Calculated properties

* diamond cubic silicon, defect pair of a substitutional zinc atom and a substitutional indium atom, charge 0, spin 1/2, about Cs symmetry, nucleus: Si with 3 Si at 2.33 to 2.37 Å and 1 Zn at 2.38 Å, with the most spin, mean of 2 alike: HSE06 hybrid DFT (remark: the cell is far too small for this state) net spin on the atom (in its Voronoi cell) 0.115 electrons, net s spin on the atom (in its PAW sphere) 0.005 electrons, net p spin on the atom (in its PAW sphere) 0.050 electrons, net d spin on the atom (in its PAW sphere) 0.001 electrons
* 4H-silicon carbide, silicon–carbon divacancy, 4H polytype, charge -1, spin 1/2, on the quasi-cubic site of C and the quasi-cubic site of Si, about Cs symmetry, nucleus: Si with 4 C at 1.84 to 1.90 Å, 1.84 Å from the atom with the most spin: PBEsol on HSE06 geometries (remark: a mean over unlike nuclei or directions) net spin on the atom (in its Voronoi cell) 0.013 electrons